First-principles data

DFT-PBEsol predicts that a (001)-oriented α-MgH2 surface (13.5 Å slab) has a VBM depth below vacuum of 5.29 eV.
MACE-MPA-0 (machine-learned potential) gives AlGa2N3 (aluminum gallium nitride) (Cmc21, No. 36) a Hill-averaged shear modulus G_H of 103.2 GPa, an isotropic Young's modulus in the Voigt–Reuss–Hill (VRH) scheme of 255.6 GPa, a ΔE_mix vs. P63mc AlN and P63mc GaN of -0.186 meV/atom, a ν_VRH of 0.238, an empirically estimated Vickers hardness of 15.59 GPa and a v_L (polycrystal) of 7.686 km/s.
PBE+D3(BJ) predicts that Al4Se3S (P3m1, No. 156) has an a-axis length of 3.687 angstrom and a lattice parameter c of 16.18 angstrom.
DFT-PBE gives Ge-IV a density of states N(E) averaged over approximately E_F ± 0.2 eV of 0.185 states/eV per atom.
DFT-PBEsol gives a substitutional Pb impurity at the Ga site in In2GaP2Sb (P3m1, No. 156) (substituted fraction x = 1/4) (remark: doubtful) a substitutional energy of 1.08 eV.
DFT-PBE predicts that Ni3Si (Pm-3m) has a cell volume per atom of 10.8 Å³ per atom.
DFT-PBE gives Sn substituting for Zn (site 1 of 5) in MgZn5O6 (Cm) (1 in 15) a theoretical maximum gap around the Fermi energy of 1.246 eV and a theoretical E_LUMO − E_HOMO of 1.246 eV.
DFT-PBE gives a neutral B-on-Ga antisite in GaAlB2N4 (P3m1) (32-atom cell, from the pure elements) (remark: doubtful: it includes the strain energy of another functional's geometry) an E_f of -2.71 eV.
DFT (LDA) predicts that a 2D sheet of Hf2VS4Se2 (Cm, No. 8) (number of layers: 2) (remark: doubtful) has a workfunction of 5.92 eV.
DFT-PBEsol gives the (11-20) surface of CoCu (P-6m2) (3.7 Å film) a density of states N(E) averaged over approximately E_F ± 0.2 eV of 1.077 states/eV per atom, a spin polarization near the Fermi level of -62.97 % and a max. atomic spin moment m_s of 1.872 Bohr magnetons.
MACE-MPA-0 (machine-learned potential) gives a neutral Cd-on-Sn antisite in Cd2SnS3 (P-3m1) (24-atom cell, from the pure elements) an E_f of -0.19 eV.
WC gives a substitutional Al impurity at the Si site (site 1 of 2) in MgSiO3 (Imm2, No. 44) (25% Al doping) a theoretical maximum gap around the Fermi energy of 4.535 eV and a theoretical E_LUMO − E_HOMO of 0.000 eV. Experimentally, undoped MgSiO3 (enstatite, Pbca) has a band gap of 8.8 eV (300 K, normal-incidence specular reflectance).